| Compound | System | Method | Bond-forming H···C distance [Å] | Mayer bond order (MBO) of the H–C bond being formed |
|---|---|---|---|---|
| transition state of the gas-phase protolysis MoHCp(CO)3 + HCl → MoHCl(CO)3 + CpH | along the singlet reaction coordinate | ωB97X-D3(BJ) | 1.74 | 0.17 |
| Si(CH$_3$)$_4$ + N$_2$H$_4$ → Si(CH$_3$)$_3$(NHNH$_2$) + CH$_4$ protolysis transition state in the gas phase | along the singlet reaction coordinate | ωB97X-D3(BJ) | 1.67 | 0.32 |